First-principles data

According to DFT-r2SCAN, AlZnAu$_4$Mg$_2$ in #166 has a gold 5d density of states at the Fermi energy per eV per gold atom of 0.058, a zinc 3d density of states at the Fermi energy per eV per zinc atom of 0.005 and an aluminum 3p density of states at the Fermi energy per eV per aluminum atom of 0.36.

According to DFT-r2SCAN, Au$_8$GeSb$_2$ in #12 has a gold 5d density of states at the Fermi energy per eV per gold atom of 0.086, a germanium 4s density of states at the Fermi energy per eV per germanium atom of 0.087, a germanium 4p density of states at the Fermi energy per eV per germanium atom of 0.41, an antimony 5s density of states at the Fermi energy per eV per antimony atom of 0.037 and an antimony 5p density of states at the Fermi energy per eV per antimony atom of 0.44.

According to DFT-r2SCAN, Ga$_4$ZnPd$_3$Ca$_2$ in #115 has a calcium 3d density of states at the Fermi energy per eV per calcium atom of 0.42, a palladium 4d density of states at the Fermi energy per eV per palladium atom of 0.24, a zinc 3d density of states at the Fermi energy per eV per zinc atom of 0.014, a gallium 4s density of states at the Fermi energy per eV per gallium atom of 0.065 and a gallium 4p density of states at the Fermi energy per eV per gallium atom of 0.59.

At the r²SCAN+U level, PtMn$_2$BiO$_8$ in #65 shows a bismuth 6s density of states at the Fermi energy per eV per bismuth atom of 0.028, a bismuth 6p density of states at the Fermi energy per eV per bismuth atom of 0.013, a manganese 3d density of states at the Fermi energy per eV per manganese atom of 0.24, a platinum 5d density of states at the Fermi energy per eV per platinum atom of 0.050 and an oxygen 2p density of states at the Fermi energy per eV per oxygen atom of 0.055.

At the DFT-r2SCAN level, AgGa4Sn in C2/m shows a silver 4d density of states at the Fermi energy per eV per silver atom of 0.062, a gallium 4s density of states at the Fermi energy per eV per gallium atom of 0.081, a gallium 4p density of states at the Fermi energy per eV per gallium atom of 0.34, a tin 5s density of states at the Fermi energy per eV per tin atom of 0.043 and a tin 5p density of states at the Fermi energy per eV per tin atom of 0.25.

According to DFT-r2SCAN, La2Ni4ZnSi3 in P-4m2 has a lanthanum 5d density of states at the Fermi energy per eV per lanthanum atom of 0.62, a lanthanum 4f density of states at the Fermi energy per eV per lanthanum atom of 0.075, a nickel 3d density of states at the Fermi energy per eV per nickel atom of 0.54, a zinc 3d density of states at the Fermi energy per eV per zinc atom of 0.013 and a silicon 3p density of states at the Fermi energy per eV per silicon atom of 0.43.

According to DFT-r2SCAN, Ga$_{13}$Pt$_2$ in #2 has a platinum 5d density of states at the Fermi energy per eV per platinum atom of 0.14, a gallium 4s density of states at the Fermi energy per eV per gallium atom of 0.071 and a gallium 4p density of states at the Fermi energy per eV per gallium atom of 0.24.

According to DFT-r2SCAN, ZnAg$_{11}$Sr in #12 has a strontium 4d density of states at the Fermi energy per eV per strontium atom of 0.49, a silver 4d density of states at the Fermi energy per eV per silver atom of 0.038 and a zinc 3d density of states at the Fermi energy per eV per zinc atom of 0.006.

According to DFT-r2SCAN, Ru$_2$Sr$_2$P$_2$N in #12 has a strontium 4d density of states at the Fermi energy per eV per strontium atom of 0.22, a ruthenium 4d density of states at the Fermi energy per eV per ruthenium atom of 0.77, a phosphorus 3p density of states at the Fermi energy per eV per phosphorus atom of 0.23 and a nitrogen 2p density of states at the Fermi energy per eV per nitrogen atom of 0.31.

According to DFT-r2SCAN, In$_4$RhLa in #51 has a lanthanum 5d density of states at the Fermi energy per eV per lanthanum atom of 0.51, a lanthanum 4f density of states at the Fermi energy per eV per lanthanum atom of 0.11, a rhodium 4d density of states at the Fermi energy per eV per rhodium atom of 0.32, an indium 5s density of states at the Fermi energy per eV per indium atom of 0.066 and an indium 5p density of states at the Fermi energy per eV per indium atom of 0.13.

At the DFT-r2SCAN level, Fe2Rh4Ir3 in C2/m shows an iron 3d density of states at the Fermi energy per eV per iron atom of 0.55, a rhodium 4d density of states at the Fermi energy per eV per rhodium atom of 0.77 and an iridium 5d density of states at the Fermi energy per eV per iridium atom of 0.82.

At the DFT-r2SCAN level, Ag13Sb2 in P-1 shows a silver 4d density of states at the Fermi energy per eV per silver atom of 0.039, an antimony 5s density of states at the Fermi energy per eV per antimony atom of 0.088 and an antimony 5p density of states at the Fermi energy per eV per antimony atom of 0.46.